Simulation summary

adsorbate-free W(110), surface W atom (bonded to 10 W, and to F of the adsorbate; 0.1 Å above the adsorbate-free surface's top heavy atom; one of 4 alike) beside reacted CF3 (split into CF (on W) and 2 × F (on W)), 0.88 nm⁻² coverage by r2SCAN on r2SCAN+rVV10 geometries (remark: other products may be lower) → Bader charge on W in the ground state 0.23 e, Bader charge on W in the core-hole state, including the charge of the hole -0.32 e, peak-to-peak variation of the initial-state tungsten 4f7/2 shift among like atoms 0.15 eV
excess W atom in non-crystalline GeS$_2$, q = +2, ensemble mean over amorphous models, lowest-energy site in each by DFT-r2SCAN (remark: a learned potential made the glass; the guest binds to a flaw of the glass in some cells) → net atomic charge of W from Bader analysis 1.81 e, M$_{tot}$ 0.0 Bohr magnetons
2H-Se$_2$W, Ta replacing W next to Cl replacing Se ($\mathrm{Ta_{W}}$–$\mathrm{Cl_{Se}}$), 2H structure, lattice parameters fixed at measured values, net charge 0 by DFT-r2SCAN → W Bader charge (mean of 2 atoms, 4.2 Å from defect centre) 1.06 e, Se Bader charge (mean of 2 atoms, 4.2 Å from defect centre) -0.54 e, Bader partial charge q on one selenium atom lying 4.8 Å from the defect center -0.52 e
hafnium boride HfB$_2$ [P6/mmm, No. 191], W replacing Hf ($\mathrm{W_{Hf}}$) by DFT-r2SCAN → q$_{Bader}$(W) 0.98 e, local magnetic moment on W 0 Bohr magnetons, defect relaxation volume -4.5 Å^3, closest W-B contact 2.49 angstrom, closest W-Hf contact 3.13 angstrom